## bare tungsten(110) versus amorphous SiO2, OH coverage 4.1 nm⁻², initial uptake of Hf(NO3)4 after the inhibitor (dimethylamino)trimethylsilane (100 Pa; a layer with a one-molecule gap in each cell wherever it stays), precursor pressure at the surface 10 Pa
transition-state theory on optB88-vdW//r2SCAN+rVV10 (no better than guessing on published processes) results
remark: r2SCAN+rVV10 missed its lab check on sticking probabilities; first steps on ideal surfaces, not a film's selectivity; one patch of a glass that a learned potential made; the slab has a lower form; this approach missed its lab check on selectivity; uptake on SiO2 may be too high; uptake on W(110) may be too high
log10 uptake rate on W(110) minus log10 uptake rate on SiO2 at 150 °C: 1.2
log10 uptake rate on W(110) minus log10 uptake rate on SiO2 at 250 °C: 1.3